Computed values

compound; symmetry; functional; formation energy from the elements [eV atom⁻¹]
NaTlSe2; P-6m2; r2SCAN-L; -0.7
MoGe; Pm-3m; DFT-LDA; 0.0